DFT results

crystal & symmetry & system & theory & remark & smallest-magnitude principal value of the ¹⁷O hyperfine tensor [MHz] & intermediate-magnitude principal value of the ¹⁷O hyperfine tensor [MHz] & ¹⁷O principal hyperfine coupling constant (largest in magnitude) [MHz] & core-polarization contribution to the ¹⁷O isotropic hyperfine coupling constant [MHz] \\
\hline
α-aluminum(III) oxide & R-3c, no. 167 & Ge–Hf defect pair (Ge_Al–Hf_Al), charge -1, spin 1/2, about C3 symmetry, nucleus: O with 4 Al at 1.81 to 2.02 Å, 4.2 Å from the atom with the most spin, mean of 3 alike & HSE06 & - & -3.00 & -3.03 & -4.32 & 0.20 \\
HfZrO₄ (hafnium zirconate) & Pc, no. 7 & C–Sr defect pair (C_O–Sr_Hf), polar orthorhombic phase, Hf and Zr in alternate (001) planes, charge -1, spin 1/2, on the O site with 2 Hf and 1 Zr at a mean 2.11 Å, about C1 symmetry, nucleus: O with 2 Hf at 2.16 to 2.46 Å and 2 Zr at 2.18 to 2.19 Å, 2.65 Å from the atom with the most spin & HSE06 & - & -9.84 & -10.1 & -23.1 & 3.31 \\
baddeleyite-type hafnium(IV) oxide & - & La–Nb defect pair (La_Hf–Nb_Hf), charge +2, spin 1, about C1 symmetry, nucleus: O with 3 Hf at 2.13 to 2.29 Å and 1 O at 2.36 Å, with the most spin & HSE06 & - & 37.7 & 38.0 & -143 & 51.3 \\
α-quartz silicon(IV) oxide & - & Zr–O defect pair (Zr_Si–Oᵢ), charge +1, spin 1/2, about C1 symmetry, nucleus: O with 1 O at 1.31 Å and 1 Zr at 2.32 Å, part of the defect and with the most spin & HSE06 & - & 60.4 & 63.6 & -270 & 92.4 \\
C-type yttrium sesquioxide & - & N–N defect pair (N_O–N_O), charge +2, spin 1, about C2 symmetry, nucleus: O with 4 Y at 2.18 to 2.37 Å, 3.45 Å from the atom with the most spin, mean of 2 alike & HSE06 & - & 0.09 & 0.27 & -1.83 & 0.58 \\
zircon-type hafnium(IV) silicate & - & Fe substituting for Hf, charge 0, spin 3, about C1 symmetry, nucleus: O with 1 Si at 1.64 Å, 1 Fe at 2.11 Å and 1 Hf at 2.24 Å, 2.11 Å from the atom with the most spin & HSE06 & the ground state is unsure & -9.32 & -10.7 & -14.1 & 1.87 \\
monoclinic zirconium(IV) oxide & - & Ni substituting for Zr, charge +1, spin 1/2, about C1 symmetry, nucleus: O with 1 Ni at 1.87 Å and 3 Zr at 2.19 to 2.32 Å, 3.8 Å from the atom with the most spin & HSE06 & a lower, rearranged state exists & 3.35 & 3.94 & 10.0 & -1.65 \\